{"compound": "monoclinic HfO2", "system": "calcium dopant on a hafnium site next to an interstitial hydrogen atom, charge 0, spin 1/2, about C1 symmetry, nucleus: Hf with 7 O at 2.04 to 2.24 Å, 3.45 Å from the atom with the most spin, mean of 2 alike", "method": "DD-PBE0 on HSE06 geometries", "remark": "this charge is never the stable one; the isotropic part lacks core polarization", "A_iso(¹⁷⁷Hf) [MHz]": -7.85, "dipolar ¹⁷⁷Hf hyperfine coupling constant T (A∥ = a_iso + 2T) [MHz]": 0.41}